CuCo3W2 (space group R-3m)
functional: GGA-PBEsol
magnetic moment per atom: 0.2 Bohr magnetons per atom